monoclinic Al3InN4 (Cm, #8), +1% uniaxial strain along [001], other dimensions held
functional: HSE06@PBE
calculated band gap E_g: 3.41 eV

orthorhombic Zr3N2O3 (Cmcm, #63), +2.4% biaxial strain in the (001) plane, other dimensions held
functional: GGA-PBE
calculated band gap E_g: 2.76 eV

monoclinic ZnCd3Se4 (Pm, #6), +1.6% uniaxial strain along [100]
functional: PBEsol+D3(BJ)
calculated band gap E_g: 0.47 eV

ScGa2AlN4 (P-42m), at 8 GPa
functional: GW (G₀W₀@PBE)
calculated band gap E_g: 3.96 eV

orthorhombic CSi7 (Amm2, #38), +1% uniaxial strain along [010]
functional: GFN1-xTB (tight binding)
calculated band gap E_g: 0.00 eV

monoclinic NiCoZr2Si4 (Pm, #6), +0.75% biaxial strain in the (001) plane
functional: GGA-PBEsol
calculated band gap E_g: 0.00 eV

trigonal SnSiGe2 (P3m1, #156), P3m1 order with 17% unlike pairs
functional: GGA-PBEsol
calculated band gap E_g: 0.00 eV

L10 PtFe (P4/mmm), at 1.5 GPa
functional: GGA-PBEsol
calculated band gap E_g: 0.00 eV